DFT results

When NH2 adsorbed on GaN(10-10), with one NH2 on each top Ga and one H on each top N (coverage 1.01 per nm², intact) is calculated with r2SCAN+rVV10, the E<sub>def</sub>,surf is 0.07 eV, the adsorbate preparation energy is 0.00 eV, the interaction energy between the distorted adsorbate and distorted surface is -0.50 eV, the E<sub>ads</sub>,nl (nonlocal dispersion part of the adsorption energy) is -0.12 eV, the ZPE change on adsorption is 0.09 eV and the largest harmonic wavenumber of the adsorbed species is 3472 cm-1. When HNMe2 adsorbed on bare Ge(111), with adatoms and rest atoms (2×2) (adsorbed without dissociation, 0.60/nm²) is calculated with r2SCAN+rVV10, the E<sub>def</sub>,surf is 0.07 eV, the adsorbate preparation energy is 0.03 eV, the interaction energy between the distorted adsorbate and distorted surface is -0.90 eV and the E<sub>ads</sub>,nl (nonlocal dispersion part of the adsorption energy) is -0.19 eV. When Ta(NtBu)(NEt2)3 adsorbed on bare TiN(111), ending in Ti (adsorbed without dissociation, 0.68/nm²) is calculated with r2SCAN+rVV10 (remark: the slab's magnetism is unchecked; the slab's magnetism is probably much exaggerated; at best metastable, as a reacted form is lower in r2SCAN+rVV10), the E<sub>def</sub>,surf is 0.21 eV, the adsorbate preparation energy is 4.89 eV, the interaction energy between the distorted adsorbate and distorted surface is -8.29 eV and the E<sub>ads</sub>,nl (nonlocal dispersion part of the adsorption energy) is -1.80 eV. When BF3 adsorbed on hydroxylated monoclinic HfO2(001), with 7.6 bridging OH per nm² (coverage 0.95 per nm², intact) is calculated with r2SCAN+rVV10, the E<sub>def</sub>,surf is 0.75 eV, the adsorbate preparation energy is 2.24 eV, the interaction energy between the distorted adsorbate and distorted surface is -4.91 eV, the E<sub>ads</sub>,nl (nonlocal dispersion part of the adsorption energy) is -0.26 eV, the ZPE change on adsorption is 0.04 eV and the largest harmonic wavenumber of the adsorbed species is 1175 cm-1. When ZrCl<sub>4</sub>-adsorbed slab of hydroxylated tetragonal SrTiO<sub>3</sub>(001), SrO-ended, with 3.3/nm² OH bridging pairs of Sr and 3.3/nm² lattice OH (adsorbed without dissociation, 0.83/nm²) is calculated with r2SCAN+rVV10 (remark: the real surface's reconstruction is left out; the surface is metastable, as it has a lower form; a bond of the surface opens), the E<sub>def</sub>,surf is 2.41 eV, the adsorbate preparation energy is 2.34 eV, the interaction energy between the distorted adsorbate and distorted surface is -8.86 eV, the E<sub>ads</sub>,nl (nonlocal dispersion part of the adsorption energy) is -0.57 eV, the ZPE change on adsorption is 0.03 eV and the largest harmonic wavenumber of the adsorbed species is 343 cm-1. We ran r2SCAN+rVV10 on CH3CH2SH(ads) on the clean (110) face of InAs (adsorbed without dissociation, 0.64/nm²) and found that its E<sub>def</sub>,surf is 0.09 eV, its adsorbate preparation energy is 0.02 eV, its interaction energy between the distorted adsorbate and distorted surface is -1.09 eV and its E<sub>ads</sub>,nl (nonlocal dispersion part of the adsorption energy) is -0.25 eV. When Si2Cl6 adsorbed on a free monolayer of WSe2 (coverage 0.66 per nm², intact) is calculated with r2SCAN+rVV10, the E<sub>def</sub>,surf is 0.00 eV, the adsorbate preparation energy is 0.07 eV, the interaction energy between the distorted adsorbate and distorted surface is -0.54 eV and the E<sub>ads</sub>,nl (nonlocal dispersion part of the adsorption energy) is -0.44 eV. We ran r2SCAN+rVV10 on HBr adsorbed on fluorinated bixbyite Y2O3(111), with 9.3 F per nm² (coverage 0.52 per nm², intact) (remark: partly dissociated, with a bond stretched by over 18%; one of several forms of this termination; at best metastable, as a reacted form is lower in r2SCAN+rVV10; a bond of the surface opens) and found that its E<sub>def</sub>,surf is 0.59 eV, its adsorbate preparation energy is 0.63 eV, its interaction energy between the distorted adsorbate and distorted surface is -1.79 eV, its E<sub>ads</sub>,nl (nonlocal dispersion part of the adsorption energy) is -0.17 eV, its ZPE change on adsorption is 0.05 eV and its largest harmonic wavenumber of the adsorbed species is 1339 cm-1. We ran r2SCAN+rVV10 on EtOH adsorbed on AlN(10-10), with one OH on each top Al and one H on each top N (adsorbed without dissociation, 1.08/nm²) (remark: the surface is metastable, as it has a lower form) and found that its E<sub>def</sub>,surf is 0.28 eV, its adsorbate preparation energy is 0.05 eV, its interaction energy between the distorted adsorbate and distorted surface is -1.07 eV and its E<sub>ads</sub>,nl (nonlocal dispersion part of the adsorption energy) is -0.23 eV. We ran r2SCAN+rVV10 on enol acetylacetone adsorbed on clean Ru(10-10) (adsorbed without dissociation, 1.09/nm²) and found that its E<sub>def</sub>,surf is 0.41 eV, its adsorbate preparation energy is 2.21 eV, its interaction energy between the distorted adsorbate and distorted surface is -5.16 eV and its E<sub>ads</sub>,nl (nonlocal dispersion part of the adsorption energy) is -0.78 eV. When adsorbed O<sub>2</sub> on a bare monoclinic ZrO<sub>2</sub> (001) surface (adsorbed without dissociation, 0.93/nm²) is calculated with r2SCAN+rVV10 (remark: the surface is metastable, as it has a lower form), the E<sub>def</sub>,surf is 0.02 eV, the adsorbate preparation energy is 0.00 eV, the interaction energy between the distorted adsorbate and distorted surface is -0.32 eV, the E<sub>ads</sub>,nl (nonlocal dispersion part of the adsorption energy) is -0.13 eV, the ZPE change on adsorption is 0.03 eV and the largest harmonic wavenumber of the adsorbed species is 1598 cm-1. When ZrCp(NMe2)3 adsorbed on bare wurtzite ZnO(10-10) (coverage 0.54 per nm², intact) is calculated with r2SCAN+rVV10 (remark: partly dissociated, with a bond stretched by over 18%), the E<sub>def</sub>,surf is 1.13 eV, the adsorbate preparation energy is 2.95 eV, the interaction energy between the distorted adsorbate and distorted surface is -7.26 eV and the E<sub>ads</sub>,nl (nonlocal dispersion part of the adsorption energy) is -0.98 eV.